Crystal	System	Method	Remark	Number of contacts per unit area between film Hf and electrode Ru atoms [per nm²]	d_min(Hf_film–Ru_electrode) [Å]	Mean interfacial bond length between film Hf and electrode Ru [Å]
orthorhombic (Pca2_1) HfO2(111) ferroelectric capacitor with Ru(0001) electrodes at zero bias	6 cation planes thick, hcp Ru strained to fit the film, abrupt single-domain model, polarization counted from cubic fluorite, with 1/2 O removed and 1/2 N added for each outermost cation at its top interface, polarized away from the top interface, at the interface that the polarization points away from	r2SCAN+rVV10	not checked against measurements	31.2	2.79	3.31